According to r²SCAN+rVV10, a LiZn(111)/Mg(0001) stack has a work of separation of 0.995 J/m2, a shortest distance across the interface of 2.60 Å and a contact potential of -0.872 eV.
According to r²SCAN+rVV10, an Ag(100)/NdN(100) stack (remark: this method failed a lab check: work of separation) has a work of separation of 1.14 J/m2.
At the r²SCAN+rVV10 level, a Tm(0001)/LaSn3(111) stack shows a work of separation of 2.53 J/m2, a shortest distance across the interface of 3.11 Å and a contact potential of -0.0647 eV.
At the r²SCAN+rVV10 level, I4/mmm TaNi2(110) on Fm-3m Au(111) shows a work of separation of 3.38 J/m2, a shortest distance across the interface of 2.56 Å and a contact potential of -0.342 eV.